DFT results

Crystal	Space group	Method	Largest longitudinal piezoelectric stress coefficient [C/m²]	Largest longitudinal piezoelectric strain coefficient [pC/N]	Largest longitudinal piezoelectric voltage coefficient [mV m/N]	Largest piezoelectric shear coefficient [pC/N]	Hydrostatic piezoelectric coefficient [pC/N]	Largest coupling of a longitudinal thickness vibration [%]
Na3Sm2(BO3)3	Ima2	PBEsol	1.38	21.1	96.5	52.6	2.2	6.7
kappa-Ga2O3	Pna2_1	r²SCAN	0.96	7.2	42.9	15.5	1.1	2.0